Computed values

* trigonal Rb₃NaHg₂H₈ [P3̄m1]: DFT (r2SCAN) nearest-neighbour bond length d(Hg–H) 1.73 angstrom, nearest-neighbour bond length d(Na–H) 2.35 angstrom, nearest-neighbour bond length d(Rb–H) 2.81 angstrom
* tetragonal Mg₂Au₂Zn [P4/mbm]: DFT (r2SCAN) energy width ΔE of the hyperbolic window 0.00 eV, avg. Im ε_inter for λ from 800 to 2500 nm 46
* Fe7O4(PO4)4 [P-1]: r²SCAN+U calculated E_gap 1.16 eV
* orthorhombic Ba₂PdAu₃ [Pmm2]: DFT (r2SCAN) formation enthalpy -0.76 eV/atom
* rhombohedral Mg₂CuAu₄In [R3̄m]: DFT (r2SCAN) avg. Im ε_inter for λ from 800 to 2500 nm 36
* monoclinic Ba₂As₂Te₅ [P2₁]: r²SCAN+rVV10 Ba 5p orbital occupancy per atom 6.0, barycentre of the filled part of the Ba 5p band referenced to the valence band edge Ev -13.22 eV, As 4s orbital occupancy per atom 1.8, barycentre of the filled part of the As 4s band referenced to the valence band edge Ev -10.87 eV, As 4p orbital occupancy per atom 3.1, barycentre of the filled part of the As 4p band referenced to the valence band edge Ev -3.89 eV
* C30H22Cl6N6Pd [P-1]: r²SCAN+rVV10 shifted to the HSE06 gap refractive index at 589 nm for light polarized at 13° to a 1.78, refractive index n at 35° from [010] (λ = 589 nm) 2.09, 589 nm index of refraction with vibration direction nearly normal to (001) 2.83
* Mg4TeSe2S [P-4m2]: hybrid DFT (HSE06) calculated smallest direct band-gap energy Eg,dir 3.05 eV, calculated band gap with SOC 2.79 eV, calculated minimum direct band gap with spin-orbit coupling 2.79 eV